DFT results

Al2NiPt (Pm-3m) was studied in EAM (force field), where its ω_max(Γ) of the simulation cell equals 321.7 cm⁻¹ and its total-energy difference E − E(ordered Fm-3m) equals -4.132 meV atom⁻¹. Au5Ta (Cmmm) was studied in PBEsol, where its average volume per atom equals 17.1 Å^3/atom. Within LDA, Nb5Se2 (I4/mmm) (using the Nb5Te2 cell parameters) is found to have an electronic DOS in a window of about ±0.2 eV centered on the Fermi energy of 0.897 states/eV per atom. Within HSE03, InBa2SbP (P21/m) is found to have a calculated E_gap of 0.00 eV.